First-principles data

tetragonal Al₂SnTe [I4̄2d] by MACE-MPA-0 (machine-learned potential) -> elastic stiffness constant C44 21.44 GPa, highest zone-center phonon frequency of the computed cell 290.1 cm-1, Voigt-Reuss-Hill Poisson ratio ν_VRH 0.334, longitudinal sound velocity vl (polycrystalline) 4.102 km/s, shear sound speed (polycrystalline) 2.050 km/s, Debye temperature (elastic) 218.5 K
Mg2RhAl3 [P63/mmc] by PET-OMat-S (machine-learned potential) -> elastic stiffness constant C44 46.57 GPa, Voigt-Reuss-Hill Poisson ratio ν_VRH 0.299, longitudinal sound velocity vl (polycrystalline) 6.312 km/s, shear sound speed (polycrystalline) 3.380 km/s, Debye temperature (elastic) 437.5 K
trigonal IrCoGeO₆ [P3̄1m] by MACE-MPA-0 (machine-learned potential) -> elastic stiffness constant C44 34.47 GPa, highest zone-center phonon frequency of the computed cell 602.9 cm-1, Voigt-Reuss-Hill Poisson ratio ν_VRH 0.408, longitudinal sound velocity vl (polycrystalline) 4.309 km/s, shear sound speed (polycrystalline) 1.696 km/s, Debye temperature (elastic) 265.4 K
cubic Cs₂NaScH₆ [Fm3̄m] by DFT (PBEsol) -> elastic stiffness constant C44 19.43 GPa, Voigt-Reuss-Hill Poisson ratio ν_VRH 0.213, longitudinal sound velocity vl (polycrystalline) 3.526 km/s, shear sound speed (polycrystalline) 2.129 km/s, Debye temperature (elastic) 270.1 K
tetragonal Hf₂PdCu [P4/mmm] by PET-MAD-S 1.6 (machine-learned potential) -> elastic stiffness constant C44 48.64 GPa, Voigt-Reuss-Hill Poisson ratio ν_VRH 0.410, longitudinal sound velocity vl (polycrystalline) 3.679 km/s, shear sound speed (polycrystalline) 1.435 km/s, Debye temperature (elastic) 187.0 K
tetragonal ordered GaP₀.₈As₀.₂ [I4̄m2] by MACE-MPA-0 (machine-learned potential) -> elastic stiffness constant C44 51.89 GPa, Voigt-Reuss-Hill Poisson ratio ν_VRH 0.275, HV (empirical estimate) 6.296 GPa, longitudinal sound velocity vl (polycrystalline) 5.627 km/s, shear sound speed (polycrystalline) 3.134 km/s, Debye temperature (elastic) 374.1 K
hexagonal Y₃PtZn₃Si₂ [P6̄2m] by PET-OMAD-S (machine-learned potential) -> elastic stiffness constant C44 80.69 GPa, Voigt-Reuss-Hill Poisson ratio ν_VRH 0.241, longitudinal sound velocity vl (polycrystalline) 4.926 km/s, shear sound speed (polycrystalline) 2.877 km/s, Debye temperature (elastic) 358.6 K
trigonal ZrHf₂S₆ [P3̄1m] by SevenNet-0+D3(BJ) (machine-learned potential) -> elastic stiffness constant C44 12.48 GPa, Voigt-Reuss-Hill Poisson ratio ν_VRH 0.269
Al2SiS [I-42d] by MACE-MPA-0 (machine-learned potential) -> elastic stiffness constant C44 33.86 GPa, Voigt-Reuss-Hill Poisson ratio ν_VRH 0.353, longitudinal sound velocity vl (polycrystalline) 7.154 km/s, shear sound speed (polycrystalline) 3.410 km/s, Debye temperature (elastic) 409.1 K
rhombohedral BaMgSe₂O₈ [R3̄] by DFT (PBEsol) -> elastic stiffness constant C44 34.39 GPa, highest zone-center phonon frequency of the computed cell 866.3 cm-1, Voigt-Reuss-Hill Poisson ratio ν_VRH 0.250, longitudinal sound velocity vl (polycrystalline) 4.456 km/s, shear sound speed (polycrystalline) 2.573 km/s, Debye temperature (elastic) 355.9 K
hexagonal Sc₂Ni₃Ge [P6₃/mmc] by PET-OMat-S (machine-learned potential) -> elastic stiffness constant C44 45.62 GPa, highest zone-center phonon frequency of the computed cell 312.7 cm-1, Voigt-Reuss-Hill Poisson ratio ν_VRH 0.286, longitudinal sound velocity vl (polycrystalline) 5.782 km/s, shear sound speed (polycrystalline) 3.163 km/s, Debye temperature (elastic) 432.7 K
cubic IrGe₂ [Fm3̄m] by DFT (PBEsol) -> elastic stiffness constant C44 28.14 GPa, Voigt-Reuss-Hill Poisson ratio ν_VRH 0.423, longitudinal sound velocity vl (polycrystalline) 4.194 km/s, shear sound speed (polycrystalline) 1.535 km/s, Debye temperature (elastic) 201.1 K
trigonal ordered Hf₀.₅Ti₁.₅C [P3̄m1] by PET-OMat-S (machine-learned potential) -> elastic stiffness constant C44 14.55 GPa, Voigt-Reuss-Hill Poisson ratio ν_VRH 0.330
trigonal Al₃BN₂P₂ [P3m1] by PET-MAD-S 1.6 (machine-learned potential) -> elastic stiffness constant C44 67.93 GPa, Voigt-Reuss-Hill Poisson ratio ν_VRH 0.256, HV (empirical estimate) 12.43 GPa, longitudinal sound velocity vl (polycrystalline) 9.324 km/s, shear sound speed (polycrystalline) 5.339 km/s, Debye temperature (elastic) 749.9 K
cubic CaScZnGa [F4̄3m] by DFT (PBEsol) -> elastic stiffness constant C44 53.30 GPa, Voigt-Reuss-Hill Poisson ratio ν_VRH 0.237, longitudinal sound velocity vl (polycrystalline) 4.961 km/s, shear sound speed (polycrystalline) 2.912 km/s, Debye temperature (elastic) 351.4 K
trigonal La₂Pd₆B [P3̄m1] by SevenNet-0 (machine-learned potential) -> elastic stiffness constant C44 19.28 GPa, Voigt-Reuss-Hill Poisson ratio ν_VRH 0.399, longitudinal sound velocity vl (polycrystalline) 3.727 km/s, shear sound speed (polycrystalline) 1.528 km/s, Debye temperature (elastic) 196.2 K
CsCaHF2 [P4/mmm] by HISS -> elastic stiffness constant C44 22.69 GPa, Voigt-Reuss-Hill Poisson ratio ν_VRH 0.231, longitudinal sound velocity vl (polycrystalline) 4.536 km/s, shear sound speed (polycrystalline) 2.684 km/s, Debye temperature (elastic) 333.2 K
FeIr2Ni [I-4m2] by SevenNet-l3i5 (machine-learned potential) -> elastic stiffness constant C44 132.7 GPa, Voigt-Reuss-Hill Poisson ratio ν_VRH 0.376, longitudinal sound velocity vl (polycrystalline) 5.045 km/s, shear sound speed (polycrystalline) 2.249 km/s, Debye temperature (elastic) 323.8 K
tetragonal CdZn₂STe₂ [I4̄m2] by Stillinger-Weber (force field) -> elastic stiffness constant C44 31.22 GPa, Voigt-Reuss-Hill Poisson ratio ν_VRH 0.327, longitudinal sound velocity vl (polycrystalline) 4.191 km/s, shear sound speed (polycrystalline) 2.124 km/s, Debye temperature (elastic) 236.4 K
AgCu4Al3 [P3m1] by EAM (force field) -> elastic stiffness constant C44 26.13 GPa, Voigt-Reuss-Hill Poisson ratio ν_VRH 0.372, longitudinal sound velocity vl (polycrystalline) 4.684 km/s, shear sound speed (polycrystalline) 2.115 km/s, Debye temperature (elastic) 290.6 K
RbNaTeBr6 [P312] by PET-OMat-S (machine-learned potential) -> elastic stiffness constant C44 3.64 GPa, Voigt-Reuss-Hill Poisson ratio ν_VRH 0.343, longitudinal sound velocity vl (polycrystalline) 1.934 km/s, shear sound speed (polycrystalline) 0.946 km/s, Debye temperature (elastic) 91.50 K
rhombohedral Co₃Cu₂Al₂ [R3m] by MACE-MPA-0 (machine-learned potential) -> elastic stiffness constant C44 54.46 GPa, Voigt-Reuss-Hill Poisson ratio ν_VRH 0.317, longitudinal sound velocity vl (polycrystalline) 5.713 km/s, shear sound speed (polycrystalline) 2.957 km/s, Debye temperature (elastic) 424.5 K
tetragonal Nb₅Ir₄Rh [P4/mmm] by PET-MAD-S 1.6 (machine-learned potential) -> elastic stiffness constant C44 85.34 GPa, Voigt-Reuss-Hill Poisson ratio ν_VRH 0.354, longitudinal sound velocity vl (polycrystalline) 4.847 km/s, shear sound speed (polycrystalline) 2.306 km/s, Debye temperature (elastic) 306.9 K
trigonal Sn₃PtTe₈ [P3̄m1] by MACE-MPA-0 (machine-learned potential) -> elastic stiffness constant C44 5.16 GPa, highest zone-center phonon frequency of the computed cell 144.2 cm-1, enthalpy of mixing ΔH_mix from the P3̄m1 end members PtTe₂ and SnTe₂ 5.898 meV per atom, Voigt-Reuss-Hill Poisson ratio ν_VRH 0.410, longitudinal sound velocity vl (polycrystalline) 2.651 km/s, shear sound speed (polycrystalline) 1.034 km/s
tetragonal TaPd₉In₂ [I4/mmm] by MACE-MPA-0 (machine-learned potential) -> elastic stiffness constant C44 79.93 GPa, highest zone-center phonon frequency of the computed cell 212.2 cm-1, Voigt-Reuss-Hill Poisson ratio ν_VRH 0.319, longitudinal sound velocity vl (polycrystalline) 4.594 km/s, shear sound speed (polycrystalline) 2.370 km/s, Debye temperature (elastic) 312.1 K
rhombohedral Sc₄Pd₂AgIn [R3̄m] by SevenNet-l3i5 (machine-learned potential) -> elastic stiffness constant C44 14.40 GPa, Voigt-Reuss-Hill Poisson ratio ν_VRH 0.404, longitudinal sound velocity vl (polycrystalline) 4.109 km/s, shear sound speed (polycrystalline) 1.649 km/s, Debye temperature (elastic) 205.2 K
tetragonal CrRh₂ [I4₁/amd] by PET-OMat-S (machine-learned potential) -> elastic stiffness constant C44 161.8 GPa, Voigt-Reuss-Hill Poisson ratio ν_VRH 0.239, longitudinal sound velocity vl (polycrystalline) 5.894 km/s, shear sound speed (polycrystalline) 3.450 km/s, Debye temperature (elastic) 477.9 K
tetragonal Sc₄AsSe₄ [I4/m] by MACE-MPA-0 (machine-learned potential) -> elastic stiffness constant C44 33.44 GPa, Voigt-Reuss-Hill Poisson ratio ν_VRH 0.185, longitudinal sound velocity vl (polycrystalline) 4.850 km/s, shear sound speed (polycrystalline) 3.016 km/s, Debye temperature (elastic) 350.7 K
LaZnSi [I41md] by PET-MAD-S 1.6 (machine-learned potential) -> elastic stiffness constant C44 34.14 GPa, Voigt-Reuss-Hill Poisson ratio ν_VRH 0.255, longitudinal sound velocity vl (polycrystalline) 4.325 km/s, shear sound speed (polycrystalline) 2.479 km/s, Debye temperature (elastic) 290.1 K
tetragonal FeCo₅Al₄ [P4/mmm] by PET-OMat-S (machine-learned potential) -> elastic stiffness constant C44 136.6 GPa, Voigt-Reuss-Hill Poisson ratio ν_VRH 0.258, longitudinal sound velocity vl (polycrystalline) 6.821 km/s, shear sound speed (polycrystalline) 3.893 km/s, Debye temperature (elastic) 568.8 K
tetragonal SrMg₂InGe [I4mm] by PET-OMat-S (machine-learned potential) -> elastic stiffness constant C44 30.63 GPa, Voigt-Reuss-Hill Poisson ratio ν_VRH 0.223, longitudinal sound velocity vl (polycrystalline) 4.220 km/s, shear sound speed (polycrystalline) 2.519 km/s, Debye temperature (elastic) 279.8 K
rhombohedral FeIr₂Pd [R3̄m] by SevenNet-l3i5 (machine-learned potential) -> elastic stiffness constant C44 52.14 GPa, Voigt-Reuss-Hill Poisson ratio ν_VRH 0.354, longitudinal sound velocity vl (polycrystalline) 4.775 km/s, shear sound speed (polycrystalline) 2.272 km/s, Debye temperature (elastic) 315.9 K